PdAgBr₆ (space group #12), (001) plane strained biaxially by +1.5%, remaining dimensions unchanged
functional: PBEsol+DMFT
max. long-lived d moment (PM state): 0.022 μB
largest equal-time local magnetic moment of any d shell: 0.992 μB
mass enhancement m*/m: 1.003

Co₄CP (space group #70)
functional: GGA-PBEsol
mean atomic volume: 9.9 Å3/atom